At the r2SCAN+rVV10 level, the (331) ZrTaRu₂ surface in Fm3̄m shows an E_vac − E_F of 3.83 eV. According to r2SCAN+rVV10, the (001) Li₃Ba₄ZrSi₄ surface in P4̄2m has an E_vac − E_F of 2.08 eV. According to r²SCAN, the (100) TiRuO₄ surface in Cmmm has an E_vac − E_F of 5.73 eV. According to r²SCAN, the (11-23) surface of Sc2Co3Ga in R-3m has an E_vac − E_F of 3.83 eV. According to r2SCAN+rVV10, the (2-1-11) surface of CoTe3 in P-31m (no spin) has an E_vac − E_F of 5.06 eV. At the r2SCAN+rVV10 level, the (100) SrCa₂Ru₂O₇ surface in Cmc2₁ shows an E_vac − E_F of 2.69 eV. At the r2SCAN+rVV10 level, the (0001) RbLa₄InTe₄ surface in P3̄m1 shows an E_vac − E_F of 2.63 eV. According to r²SCAN, the (111) YAu₃ surface in Cmcm has an E_vac − E_F of 3.86 eV. According to r²SCAN, the (110) surface of Y2Ge5 in Pmmn has an E_vac − E_F of 3.76 eV. According to r²SCAN, the (221) Nb₄CoGa surface in P4/mcc (spin-unpolarized) has an E_vac − E_F of 4.11 eV. According to r²SCAN, the (011̄2) MnNi₂Al₃ surface in P3̄m1 has an E_vac − E_F of 4.65 eV. According to r²SCAN, the (102) MgTi₈O₆ surface in P2/m has an E_vac − E_F of 3.71 eV. At the r2SCAN+rVV10 level, the (001) surface of ZrSb2 in P4/nmm shows an E_vac − E_F of 4.87 eV. At the r²SCAN level, the (001) surface of LiNi2Ga3 in P4/mmm (no spin) shows an E_vac − E_F of 3.21 eV. According to r²SCAN, the (150) AcAl₃ surface in Cmcm has an E_vac − E_F of 3.74 eV. At the r²SCAN level, the (211) ScHfPt₂ surface in Fm3̄m shows an E_vac − E_F of 3.64 eV. At the r²SCAN level, the (011) surface of Ti3Ru6AlSi2 in Immm shows an E_vac − E_F of 4.14 eV. At the r²SCAN level, the (10-1) surface of AlIr2O6 in C2/m shows an E_vac − E_F of 6.20 eV. At the r²SCAN level, the (331) ordered Hf₀.₅Zr₀.₅Ru surface in Fm3̄m shows an E_vac − E_F of 3.76 eV. According to r²SCAN, the (101) CaCu₂Si₂ surface in I4/mmm has an E_vac − E_F of 2.72 eV. At the r²SCAN level, the (001) Fe₃Co₂B₃ surface in I4̄2m shows an E_vac − E_F of 4.94 eV. According to r²SCAN, the (001) surface of Fe2Pd5Pt2 in C2/m has an E_vac − E_F of 5.00 eV. According to r²SCAN, the (101̄1) MgTi₆Ru₇ surface in R3̄ has an E_vac − E_F of 3.81 eV. At the r2SCAN+rVV10 level, the (110) surface of MgIn2 in I4/mmm shows an E_vac − E_F of 3.96 eV.